Calculated properties

compound	space group	case	functional	magnetic moment per atom [μ_B/atom]
trigonal W2V2S3Se5	No. 156	on the lattice of W2Mo2S3Se5	PBE+D3(BJ)	0.13